First-principles data

Within r2SCAN+rVV10, Li3CmTe3 [R-3] is found to have a Cm spin moment magnitude (with SOC) of 6.67 μ_B.
Mn2Fe3SbP6O24 [#146] was studied in r2SCAN+U, where its number of 5p electrons per antimony atom in filled states equals 1.1, its centroid of the occupied Sb 5p PDOS (E_VBM = 0) equals -7.65 eV, its number of 3p electrons per phosphorus atom in filled states equals 1.0, its centroid of the occupied P 3p PDOS (E_VBM = 0) equals -5.68 eV, its number of 2p electrons per oxygen atom in filled states equals 5.1 and its centroid of the occupied O 2p PDOS (E_VBM = 0) equals -3.50 eV.